Formula & Symmetry & Functional & Remark & Result \\
\hline
S3SbSc & P21/m, #11 & r2SCAN+rVV10 & - & E_f -1.2 eV/atom \\
LaN3Ta (100) & P21/c, #14 & r²SCAN & perhaps lowered by a distortion & specific surface energy 1.4 J/m² \\
La5O12Ta2 (001) & C2/m, #12 & r²SCAN & may be polar & specific surface energy 0.9 J/m² \\
Ca5Cu2N4 & P4/ncc, #130 & r²SCAN & - & bulk elastic modulus 72 GPa \\
AgIrS2 & P21/m, #11 & HSE & - & hole Fermi surface complexity factor (HSE06) 7.6; mh* in the lightest direction (HSE06) 0.67 m₀; largest eigenvalue of the HSE06 hole effective mass tensor 1.17 m₀; minimum same-k energy spacing between the topmost valence band and the next near the valence band maximum in HSE06 0.25 eV; assured valence-band Fermi surface complexity factor Nv*K* from HSE06 4.4; assured hole DOS mass mdh calculated with the HSE06 hybrid functional 2.39 m₀ \\
Ag2CdSeSiTe3 (010) & Cm, #8 & the study of adsorption in HSE06 (starting from r2SCAN+rVV10's structures) & - & DFT-HSE06 adsorption energy of atomic sulfur 0.23 eV \\
Ga3Ru & P42/mnm, #136 & r2SCAN+rVV10 & - & magnetic moment per atom 0.0 μB/atom \\
cubic LaO3Ti (100) & Pm-3m, #221 & r2SCAN+rVV10 & - & workfunction 2.4 eV \\
SiZnZr4 & P4/mcc, #124 & r²SCAN & - & magnetic moment per atom 0.0 μB/atom \\
NbO8Ti4 (20-1) & Cm, #8 & r2SCAN+U+rVV10 & - & specific surface energy 0.8 J/m² \\
SbTe3Y4 (201) & Cmmm, #65 & r²SCAN & - & workfunction 3.2 eV \\
Cu8Ge & Cmcm, #63 & r2SCAN+rVV10 & - & bulk elastic modulus 163 GPa \\